RPA, on RPBE's structures run on ScHf₂N₃ (space group P-3m1, trigonal), (0001) surface plane, sites: 1 finished: H adsorption energy (RPA) = -1.34 eV
DD-RSH-CAM with spin-orbit coupling run on cation-ordered rocksalt lithium orthoniobate finished: calculated Eg = 7.07 eV